1. Si(111) with one H on each top Si atom, etch step (*Si)GeBr3 + Br(g) → *Si• + GeBr4(g) (Br• breaking the last Ge-Si back bond, from the Ge side), 1.15 nm² surface cell: RPBE//r2SCAN+rVV10 (remark: r2SCAN+rVV10 missed its lab check on barriers; a barrierless path may exist; semilocal DFT tends to lower or remove radicals' barriers; the saddle covers only a later part of the step; the saddle covers only part of the step) ETS − E_products(ads) 1.10 eV
2. Ba-doped antipolar orthorhombic Pbca HfO2 with 3.12% Ba on the cation sites and 1.56% charge-compensating O vacancies on the O sites, lattice-matched to the polar phase's (001) plane under +2% biaxial strain, own minimum-energy orientation, cation disorder from a single Hf31BaO63 SQS: r2SCAN+rVV10 (remark: not checked against measurements) ΔE relative to the polar Pca2_1 film -34.2 meV per formula unit
3. gas-phase dissociative electron attachment e⁻ + SbCl2(NMe2) → SbCl2⁻ + NMe2: r2SCAN-D4//ωB97X-D3(BJ) (remark: not checked against measurements; a ground state's spin is unsure) thermodynamic threshold energy at 0 K 0.44 eV
4. reaction Mo(Cp)* → Mo(cyclo[CCHCHCHCH])* + H* on Mo(110): rev-vdW-DF2 (remark: the barrier may be too low, as DFT didn't follow the whole path) length of the breaking C-H bond in the transition state 1.82 angstrom, modulus of the imaginary harmonic frequency of the transition structure on a rigid slab 599 cm⁻¹, transition-state net Bader charge of the adsorbate -0.92 e, ZPE(TS) − ZPE(reactant state) -0.15 eV
5. transition state of the gas-phase reaction MoO2Br2 + Si(OH)(NH2)3 → MoO(OSi(NH2)3)(OH)Br2, singlet path; second reactant: a molecular model of a silanol on nitride; surface modeled: silicon nitride: ωB97X-D3(BJ) (remark: another of the model's groups binds in the highest saddle, which may lie too low) length of the breaking H–O bond 1.31 angstrom, Mayer bond order of the breaking H–O bond 0.30, r(Mo–O) for the bond being formed 2.31 angstrom, Mayer bond order (MBO) of the Mo–O bond being formed 0.41, r(H–O) for the bond being formed 1.14 angstrom, Mayer bond order (MBO) of the H–O bond being formed 0.60
6. amorphous InGaZnO4 (6.9 OH/nm²), etch step HF(g) → F (on 1 Ga) + H (on 1 O) (HF splitting its H-F bond, starting over Ga and O), 1.16 nm² surface cell: r2SCAN+rVV10 (remark: one patch of a glass that a learned potential made; the surface is metastable, as it has a lower form) TS Bader partial charge on the reacting Ga atom 1.98 e, TS Bader partial charge on the reacting O atom -1.31 e, TS Bader partial charge on the reacting F atom -0.77 e, TS Bader partial charge on the reacting H atom 0.69 e
7. gaseous Nb(NH2)4⁻, triplet, anion of: tetraamidoniobium: PBE0-D3(BJ)//ωB97X-D3(BJ) (remark: a ground state's spin is unsure; the ion is at best metastable) singlet–triplet splitting ΔEST (singlet minus triplet, no ZPE) 0.08 eV
8. second transition state in the aqueous cleavage of the Ge-Ge bond of GeH2F-GeH3 (a cluster model of germanium) by HF, 3 further explicit waters, etchant at 1 mol/L, associative path; at this point: Ge-Ge breaks and H transfer: ωB97M-V/SMD//B3LYP-D4 Wiberg index of the scissile Ge–Ge bond to the leaving group 0.04, IAO net charge q(Ge) of the central atom 1.31 e, intrinsic atomic orbital (IAO) charge of the departing germanium -0.21 e
9. P adlayer on MnP-structured RhSi(011), Si-terminated, indexed in the b < a < c axis setting, surface cell area 1.58 nm²: rev-vdW-DF2 (remark: not checked against measurements; at best metastable in rev-vdW-DF2; lies above a mixture of thinner and denser layers in rev-vdW-DF2) ΔEf per adsorbate at 15.8 nm^-2 vs. PH3(g) and H2(g), mean -0.46 eV
10. two-atom system of uncharged Kr and Zr in free space, head-on impact, CM-frame energies, lowest electronic state obtained: scalar-relativistic CCSD(T) (remark: not checked against measurements) turning-point distance for a collision energy of 1000 eV 0.634 angstrom, turning-point distance for a collision energy of 3000 eV 0.4547 angstrom
11. Ge on W's site in free-standing monolayer 2H-WS2: r2SCAN+rVV10 with spin–orbit coupling (remark: such values missed their lab check) (+/0) donor level above the valence band -0.13 eV, (+/0) donor level below the conduction band 1.84 eV, Fermi-level position of the +1/0 charge-state transition, with the vacuum level as zero -5.85 eV, (0/-) acceptor level above the valence band 0.80 eV, (0/-) acceptor level below the conduction band 0.91 eV, Fermi-level position of the 0/-1 charge-state transition, with the vacuum level as zero -4.92 eV
12. formation of Ta(NH2)I* and HI* from Ta(NH2)I2* and H* on the nitrogen-terminated (10-11) facet of ε-TaN: rev-vdW-DF2 (remark: this method puts whole depositions too far uphill) reaction energy E_rxn, non-interacting separate adsorbates 1.98 eV
13. gas-phase reaction Si(tBu)4 → SiH(tBu)3 + Me2C=CH2: transition-state theory on ωB97M(2)//PBE0-D3(BJ) (remark: not checked against measurements) log10(k∞/s⁻¹) at 200 °C -28.1, log10(k∞/s⁻¹) at 300 °C -20.6, log10(k∞/s⁻¹) at 400 °C -15.4
14. gas-phase dissociative ionization e⁻ + GeMe(OH) → GeMe + OH⁺ + 2 e⁻: r2SCAN-D4//ωB97X-D3(BJ) (remark: not checked against measurements) thermodynamic threshold energy at 0 K 17.32 eV
15. amorphous In-Ga-Zn-O (In:Ga:Zn = 3:2:1), In atom (neighbours O at 2.01, 2.05, 2.08 and 2.11 Å; nearest metal Ga at 3.21 Å; 2.72 Å from the defect) at an O vacancy (charge +2; the missing O was bonded to 4 In; nearest metals In at 2.4 Å, In at 2.6 Å, In at 2.6 Å, In at 2.7 Å and Ga at 3.8 Å): HSE06 ΔSCF on r2SCAN geometries (remark: not checked against measurements; a learned potential made the glass; without the cell's charged background, about 0.2 eV higher per unit of positive charge) indium 3d core-level binding energy minus its mean value in the film without defects 0.74 eV
16. gaseous CF3COOH, name: trifluoroacetic acid: r2SCAN-D4//ωB97X-D3(BJ) (remark: this method's mean absolute error is over its lab check's limit; the ion is at best metastable) EA_ad 0.11 eV